DFT results

Al4Ca (No. 139) (0.2 at% Al above stoichiometry) was studied in PBEsol + transition-state theory with r²SCAN vibrations (remark: the same calculation in r2SCAN missed its lab check on diffusion in compounds; a lower path may exist), where its E_a(Ca, ∥ c, 300 °C) for net transport, non-tracer equals 4.94 eV, its log₁₀(D_c / cm² s⁻¹) for net Ca transport at 100 °C (non-tracer) equals -60.8, its log₁₀(D_c / cm² s⁻¹) for net Ca transport at 300 °C (non-tracer) equals -37.5 and its log₁₀(D_c / cm² s⁻¹) for net Ca transport at 400 °C (non-tracer) equals -31.1.